Computed values

HfO2/SiO2 on (001) Si0.75Ge0.25 coherently strained to silicon, O atom (bonded to 1 Si at 1.59 Å and 1 Hf at 2.01 Å with an angle of 160°; 0.1 Å into the amorphous HfO2 from the SiO2/HfO2 interface nearest the channel's lower face) in a stack by PBEsol ΔSCF on HSE06 geometries (remark: atoms' shifts narrowly missed their lab check; one small model of the interface; the alloy is an ordered stand-in; includes this model's interface dipole) → O 1s binding energy minus its mean inside the amorphous SiO2 on the top side of the channel -0.96 eV, initial-state term of the O 1s XPS chemical shift, measured from the mean peak position within the amorphous SiO2 layer on the upper channel surface -0.41 eV, final-state contribution to the O 1s core-level shift relative to the mean line inside the amorphous SiO2 on the upper face of the channel -0.55 eV
interstitial O at the (112)[1-10] symmetric tilt grain boundary in C11b MoSi2, solute concentration per unit boundary area: 1.22 nm⁻² by r2SCAN meta-GGA → d_min(O-Si) 1.67 Å, Bader charge on the oxygen solute -1.73 e, normal expansion relative to the clean grain boundary 0.08 Å
rs-Al0.67Sc0.33N with 2.08 cation% Mg and 2.08 cation% Ti, zero stress, one Al30Sc16TiMgN48 special quasirandom structure (SQS) by DFT (PBEsol) (remark: the same calculation in r2SCAN+rVV10 missed its lab check) → E − Ewz 12.8 meV per formula unit
adsorption layer of CH3O on the (210) facet of TiSi (silicon termination, cell edges b < c < a), supercell area of 0.97 nm² by optB88-vdW//rev-vdW-DF2 (remark: not checked against measurements; the surface itself rearranges; at best metastable in rev-vdW-DF2; may be far too high, as forms that rebuild the surface were set aside) → integral formation energy per adsorbate at 14.4 nm⁻² coverage, vs. CH4(g), H2O(g) and H2(g) 1.06 eV
displacement of one H2O from [Cu(H2O)6]²⁺(aq) by NCS⁻(aq) to form [Cu(NCS)(H2O)5]⁺(aq), ligand, in any protonation state: thiocyanate by ωB97M-V/C-PCM//B3LYP-D4 with no outer waters (remark: the same calculation in ωB97M-V/SMD missed its lab check) → log stability constant (log₁₀ K) at 25 °C 8.6
pair of bare Mo(110) and, as its reference, amorphous SiO2 with 4.1 OH/nm², initial uptake of MoCl5 after the inhibitor 3-hexyne (100 Pa; a full layer wherever it stays), at 10 Pa precursor by transition-state theory on r²SCAN+rVV10 (no better than guessing on published processes) (remark: this method missed its lab check on sticking probabilities; first steps on ideal surfaces, not a film's selectivity; one patch of a glass that a learned potential made; the limits are for a further step that takes 1 s or no time; the slab has a lower form; this approach missed its lab check on selectivity; uptake on Mo(110) is rough; uptake on SiO2 may be too low) → lower bound on the uptake rate on Mo(110) relative to that on SiO2 at 400 °C, as log10 -0.6, lower bound on the uptake rate on Mo(110) relative to that on SiO2 at 550 °C, as log10 -3.0, upper limit of log10 of the uptake rate on Mo(110) over that on SiO2 at 400 °C 1.8, upper limit of log10 of the uptake rate on Mo(110) over that on SiO2 at 550 °C 2.2
pseudomorphic Zn film on Ag(111), θ = 1 ML by r²SCAN+rVV10 → work function 4.57 eV, shortest bond from the contact layer to a substrate Ag atom 2.78 Å, Bader atomic charge averaged over the first layer 0.08 e, magnitude of the Hirshfeld spin moment per top-layer atom 0.00 μ_B
interface between hcp Os(0001) and fcc Cu(111), lower crystal first, 13:16 ratio of surface cells, max. strain 1.2%, 14° between close-packed directions of adjacent crystals by RPBE (remark: the same calculation in r2SCAN missed its lab check; an idealized interface) → work of adhesion between lower osmium and upper copper 2.84 J m-2
Si(CH3)(OH)2–OSiH3 + HF·H3O⁺ (aqueous Si–O cleavage, low-k OSG cluster model), associative reaction path, 1 M etchant as a preformed complex, 3 added explicit waters by ωB97M-V/SMD//B3LYP-D4 (remark: this method missed its lab check) → gas-phase electronic contribution to the activation free energy at 25 °C -72.9 kJ/mol, continuum solvation correction ΔΔG_solv to the free-energy barrier at 25 °C 73.3 kJ/mol, zero-point energy contribution to the Gibbs free energy of activation at 25 °C 7.4 kJ/mol, thermal enthalpy term in the activation free energy at 25 °C -0.7 kJ/mol, entropic barrier −TΔS‡ at 25 °C 55.9 kJ/mol
clean Re(0001) surface, etch step HCl(g) → Cl (on 3 Re) + H (on 3 Re) (HCl breaking its H-Cl bond), 1.05 nm² supercell by r²SCAN+rVV10 (remark: not checked against measurements) → pre-reaction adsorption energy, negative for a bound state -0.40 eV, ΔE_rxn (separated reactants → product) -2.58 eV
short-circuited Pt(111)/wurtzite Al0.67Sc0.33N(0001)/Pt(111) capacitor, 12-cation-layer monodomain film, zigzag-chain ordering of the minority cation, abrupt interfaces, face-centered cubic platinum strained to match by PBEsol on r²SCAN+rVV10 geometries (remark: the same calculation in HSE06 missed its lab check) → electron barrier Φe at the interface with negative bound polarization charge 1.54 eV, n-type SBH (polarization into the interface) 1.85 eV, depth of the valence-band maximum below the electrode Fermi level (P away from the interface) 1.29 eV, EF − EV at the interface that the polarisation points towards 0.98 eV
SiO2(101) surface in the α-cristobalite phase with a silanol number of 4.9 OH/nm² (single silanols), etch step (*O)3ZrF + H2O(g) → (*O)2ZrF(OH)···*OH (H2O adding across the Zr-O back bond; Zr in place of the reacting Si atom), cell area 1.63 nm² by rev-vdW-DF2//r²SCAN+rVV10 (remark: not checked against measurements) → pre-reaction adsorption energy (negative = favorable) -0.97 eV, ΔE (separated reactants → product) -0.27 eV, net energy change from non-interacting reactants to product at the preferred site among those tested -0.71 eV
organosilicate glass (SiCOH) with CH2 as a quarter of its bridges (modelled as Si32C16O48H32), one CO molecule, at one cell's bottleneck, in a ring of 7 Si and 7 O atoms, centred 2.46 Å from the nearest atom of the undisturbed glass, closest contact C to O 2.69 Å by r²SCAN+rVV10 (remark: the glass is a bond-switching model) → jump length across the barrier 5.1 Å, maximum host-atom displacement between the endpoints of the migration step 0.4 Å, single-hop migration barrier from the shallower site (coarser settings) 0.45 eV, hopping barrier for that one jump from its deeper minimum, using coarser settings 0.55 eV
amorphous In-Ga-Zn oxide (In:Ga:Zn = 4:2:3), O atom (bonded to 4 In at 2.08 to 2.24 Å), defect-free, quenched sample 5 by LAK on r²SCAN geometries (remark: such values missed their lab check; a learned potential made the glass) → ¹⁷O NMR quadrupolar coupling parameter C_Q 1.94 MHz
monoclinic HfO2, (Ba_Hf–C_O) defect complex, charge +2, at a 3-fold site of O, C1 symmetry, local vibrational mode: the highest of 3, mainly a stretch of O-C by HSE06 at r²SCAN's lattice (remark: its lab check passed, but had no case like this; the structure may be metastable in r2SCAN) → harmonic vibrational frequency 1394 cm-1
alpha-Ga2O3 in R-3c, Pt on Ga's site by r2SCAN meta-GGA (remark: the spin is unsure) → number of unpaired electrons per defect of charge +2 1, number of unpaired electrons per defect of charge +1 0.0, number of unpaired electrons per defect of charge 0 1, Pt site-projected magnetic moment inside the PAW augmentation sphere, defect charge +2 0.34 μ_B
the gas-phase dissociative electron attachment e⁻ + BH2(NH3) → BH(NH3) + H⁻ by ωB97M-V//ωB97X-D3(BJ) (remark: not checked against measurements; a ground state's spin is unsure) → 0 K thermochemical threshold energy 3.32 eV
1,3-CHD_ads → cyclo[CH2CHCHCHCHCH]_ads + H_ads on the (211) facet of Ir, chd: 1,3-cyclohexadiene by optB88-vdW//rev-vdW-DF2 (remark: not checked against measurements) → ΔE_rxn (species adsorbed separately) -0.42 eV
amorphous GeS2, reaction S-S + HF → S-F + H-S of one molecule with one S-S bond, at one 2.05 Å bond picked for a low transition state and as typical, with the attacked S bonded to 1 S and 1 Ge, and the leaving S to 1 S and 1 Ge at an angle of 100° to the bond, with the molecule beside it, before it reacts by r²SCAN+rVV10 (remark: a learned potential made the glass) → Bader charge on the attacked S atom -0.31 e, leaving S Bader charge -0.32 e, Bader effective charge of the F atom originating from the molecule -0.79 e, QTAIM charge of the transferred H atom 0.73 e
InGaZnO4 in P2/m, Tc on Ga's site, Ga and Zn ordered in rows, charge +3, spin 1/2, about Cs symmetry, nucleus: O with 1 Tc at 1.84 Å and 3 In at 2.34 to 2.38 Å, 1.84 Å from the atom with the most spin by HSE06 hybrid DFT → p-projected spin magnetization within the atom's PAW sphere 0.052 electrons
gaseous TiCl4(OMe2) by PBE0-D3(BJ) → dipole moment 4.75 D, highest occupied molecular orbital eigenvalue, ε_HOMO -8.73 eV, calculated E_gap (HOMO-LUMO) 5.32 eV, ZPE 232.0 kJ/mol, molar entropy under standard conditions of pressure, 298 K 465 J/(mol K), strongest IR band position (harmonic) 481 cm-1
HfCp(NMe2)3 adsorbed on bare Pt(111), coverage 0.94 × 10¹⁴ cm⁻², molecular state by vdW-DF2 → shortest adsorbate–surface N–Pt distance 2.22 Å
one adsorbed Cl atom on an Cu(111) substrate by r²SCAN+rVV10 (remark: this method missed its lab check on barriers) → Ea for hopping along the fast-diffusion direction 0.085 eV
Si0.5Ge0.5(100), with OH on each dimer's Si and H on its Ge, on alternate sides of the row, butanethiol adsorbed, surface cell area 1.22 nm² by transition-state theory on optB88-vdW//r²SCAN+rVV10 (remark: not checked against measurements; one random arrangement of the alloy) → Arrhenius parameter Ea of molecular desorption at 250 °C 0.66 eV, log10 of the rate coefficient for molecular desorption in s⁻¹ at 150 °C 9.4, log10 of the rate coefficient for molecular desorption in s⁻¹ at 250 °C 10.9, log10 of the rate coefficient for molecular desorption in s⁻¹ at 350 °C 11.9, log10 of the rate coefficient for molecular desorption in s⁻¹ at 450 °C 12.6